Calculated properties

Calculations on CH3C-covered Si/Ti-terminated Ti5Si3(0001) (in-plane cell area 1.44 nm²) with rev-vdW-DF2 (remark: the program warned about an electronic state) yield a work function Φ at 6.9 nm⁻² of 3.09 eV, a mean atoms-in-molecules (Bader) net charge per adsorbate at 6.9 per square nanometre of -1.52 e, a work function Φ at 8.3 nm⁻² of 2.96 eV, a mean atoms-in-molecules (Bader) net charge per adsorbate at 8.3 per square nanometre of -1.52 e, a work function Φ at 9.0 nm⁻² of 3.43 eV and a mean atoms-in-molecules (Bader) net charge per adsorbate at 9.0 per square nanometre of -1.50 e.
Calculations on a Ge dangling bond back-bonded to three Ge atoms near the nitrided GeO2/Ge(001) interface (Ge side of interface 2, d = 0.9 Å) with TASK (remark: one site in one model; shallow levels aren't counted) yield a stable charge state throughout the Ge band gap of -1 e.
Calculations on V-substituted 2H-MoSe2 (P63/mmc, 3.12% of Mo replaced, N_V = 5.0×10²⁰ cm⁻³) (periodically doped bulk layered solid, neutral dopants, cell held at the pristine r2SCAN+rVV10 size and shape, no spin-orbit interaction) with LAK on r2SCAN+rVV10 geometries (remark: the same calculation in HSE06 missed its lab check) yield an optical effective mass along c of the undoped host in the rigid-band approximation at the same hole concentration of 1.34 mₑ and an optical effective mass perpendicular to the c axis of the undoped host in the rigid-band approximation at the same hole concentration of 0.872 mₑ.
Calculations on tetragonal-phase (P4mm) BaTiO3(001) with SrO-terminated SrRuO3(001) top and bottom contacts shorted together (17 cation planes thick, ending in TiO2, cubic perovskite SrRuO3 strained to fit the film, abrupt single-domain model, planes counted from the interface that the polarization points away from) with r2SCAN+rVV10 (remark: not checked against measurements) yield a layer-resolved out-of-plane cation–anion polar shift (cation layer 1) of 0.10 Å, a layer-resolved out-of-plane cation–anion polar shift (cation layer 2) of 0.07 Å, a layer-resolved out-of-plane cation–anion polar shift (cation layer 3) of 0.08 Å, a layer-resolved out-of-plane cation–anion polar shift (cation layer 4) of 0.07 Å, a layer-resolved out-of-plane cation–anion polar shift (cation layer 5) of 0.08 Å and a layer-resolved out-of-plane cation–anion polar shift (cation layer 6) of 0.07 Å.
Calculations on the removal of one surface atom as SiCl2(g) on Si(100)-(2×1), with one OH and one H on each dimer, and every OH on the same side of the row, after replacing 3.4 OH per nm² by Cl (1.18 nm² cell) with RPBE//r2SCAN+rVV10 (remark: not checked against measurements; an upper bound) yield a removal energy at the easiest site found, with any ligands taken from the surface of 4.29 eV.
With rev-vdW-DF2, we obtain for SiH3Cl on the (321) surface of molybdenum (remark: some starts fell apart, so it may be short-lived) a shortest Si-Mo distance (adsorbate Si, surface Mo) of 2.51 Å, a shortest H-Mo distance (adsorbate H, surface Mo) of 1.84 Å, a shortest Cl-Mo distance (adsorbate Cl, surface Mo) of 2.59 Å, a longest intra-adsorbate Si-H bond length of 1.75 Å and a Si–Cl bond length in the adsorbate of 2.33 Å.
With DFT (r2SCAN), we obtain for Cu occupying an interstitial site at the IDB* polarity inversion boundary parallel to (10-10) in ZnO (zinc monoxide) (P63mc, No. 186) (q = +1) a QTAIM charge of Cu at the energetically most favorable site in the fault of 0.59 e, a nearest-neighbor distance of Cu at the most stable fault site of 1.84 Å, a Bader charge of Cu far from the fault of 0.58 e and a d_NN(Cu) far from the fault of 1.798 Å.
Calculations on (Ga + Sb)-doped rutile TiO2 (8-f.u. cell, Ti sites substituted with 2 Ga and 2 Sb) (lowest arrangement found, stress-free, space group Cmmm, the ideal rutile cell's axes a ≤ b, single domain at 0 K and fixed strain) with DFT-LDA (remark: the same calculation in r2SCAN+rVV10 missed its lab check; undoped rutile TiO2 comes out much too soft) yield a large-signal permittivity along c over ±1 MV/cm of 75.7, a polarization change ΔP along c under an applied field of 1 MV/cm of 6.61 μC/cm² and an ESD at 1 MV/cm along c of 3.21 J/cm³.
With PBE0-D3(BJ)//ωB97X-D3(BJ), we obtain for dissociative electron ionisation of an isolated CHF2CHF molecule giving neutral CHF2CF, H⁺ and 2 outgoing electrons (parent molecule: 1,2,2-trifluoroethyl radical) (remark: not checked against measurements) a thermochemical reaction threshold ΔE(0 K) of 17.90 eV.
Calculations on an O atom (neighbours Ga at 1.88 Å (which has 4 O), In at 2.14 Å (5 O), In at 2.19 Å (6 O), In at 2.28 Å (5 O); 2.76 Å from the defect) at interstitial H (charge -1; as H on metal; nearest metals In at 1.8 Å, In at 2.1 Å, In at 2.9 Å, In at 2.9 Å and In at 3.2 Å) in amorphous In-Ga-Zn oxide (In:Ga:Zn = 10:1:1) with HSE06 on r2SCAN geometries (remark: such values missed their lab check; a learned potential made the glass; usually not the lowest form at this charge) yield an oxygen-17 quadrupolar coupling C_Q of 2.63 MHz and a η_Q of 0.83.
With B2GP-PLYP-D3(BJ)//ωB97X-D3(BJ), we obtain for the gas-phase dissociative ionization e⁻ + SnF2Br → SnF2 + Br⁺ + 2 e⁻ (remark: not checked against measurements) a thermochemical reaction threshold ΔE(0 K) of 12.68 eV.
Calculations on a vacant silicon site next to carbon on the silicon site (Va_Si–C_Si) in 4H-carborundum (4H polytype, charge -3, spin 1/2, on the hexagonal site of Si and the quasi-cubic site of Si, about Cs symmetry, nucleus: C with 1 C at 1.67 Å and 3 Si at 1.92 to 1.94 Å, 2.6 Å from the atom with the most spin, mean of 2 alike) with hybrid DFT (HSE06) yield an A_iso(¹³C) of 16.1 MHz, a ¹³C anisotropic hyperfine parameter b (A∥ = a + 2b) of 1.83 MHz, a spin density integrated over the atom's Voronoi cell of 0.015 electrons, a PAW-sphere s spin population of the atom of 0.002 electrons and a p-projected spin magnetization within the atom's PAW sphere of 0.008 electrons.